Computed values

iodine trichloride (space group P-1) | DFT-HSE06 | calculated minimum direct band gap 2.70 eV
cubic lanthanum oxyfluoride (space group F-43m) | DFT-r2SCAN | D_calc 6.09 g/cm³ | formation energy ΔEcp relative to the most competing phases 48 meV per atom | cohesive energy (E_coh) 6.66 eV per atom [measured: LaOF (phase not stated): density 6.02 g/cm³]
FeS2O6F2 (space group C2) | r²SCAN+U | net spin moment 0.00 Bohr magnetons per atom
manganese hexafluorosilicate (space group R-3) | r²SCAN+U | calculated minimum direct band gap 5.75 eV
Ba2BiInO6 (space group Fm-3m) | DFT-r2SCAN | atomic volume 15.2 Å^3/atom
Ni5PtAl4 (space group R-3m), non-spin-polarized | DFT-r2SCAN | compression modulus 189 GPa
YSb (space group P63/mmc), no spin | DFT-PBE | E_f -1.11 eV per atom [measured: YSb (NaCl type, Fm-3m): formation enthalpy -53 kcal/mol]
CaYRh2O6 (space group Amm2) | DFT-r2SCAN | maximum local moment m_max 0.25 μB | magnetisation μ0M 0.00 T | energy gain of the FM state over the most stable alternative spin configuration -4 meV per magnetic atom
CaLu2Hf4N4S6 (space group Pm), non-spin-polarized | DFT-HSE06 | E_f -1.89 eV per atom
Cu3FePdO8 (space group C2) | DFT-r2SCAN | calculated minimum direct band gap 0.45 eV
TiFeRuGe (space group F-43m) | DFT-r2SCAN | calculated E_gap 0.40 eV
Ra2BaAg3P3 (space group P-62m) | DFT-r2SCAN | atomic volume 27.3 Å^3/atom